Simulation summary

Within the RPA on a reaction (on r²SCAN's orbitals, with some energies from r²SCAN+rVV10), Sc2GeTe4 in C2/m (remark: with the correction of another form of a product) is found to have a ΔE<sub>RPA</sub> for decomposition releasing Te(s) of -0.40 eV per Te atom.